Computed values

w-aluminum nitride, complex formed by Ga substituting for Al and a N vacancy defect, charge -2, spin 1/2, about Cs symmetry, nucleus: N with 4 Al at 1.86 to 1.94 Å, 3.55 Å from the atom with the most spin, mean of 2 alike by DFT-HSE06 -> isotropic ¹⁴N hyperfine coupling a 26.3 MHz, axial ¹⁴N hyperfine coupling b (A∥ = a + 2b) 2.29 MHz, quadrupole coupling eQVzz/h of ¹⁴N -0.21 MHz, field-gradient asymmetry η 0.86, net spin on the atom (in its Voronoi cell) 0.055 electrons, net s spin on the atom (in its PAW sphere) 0.009 electrons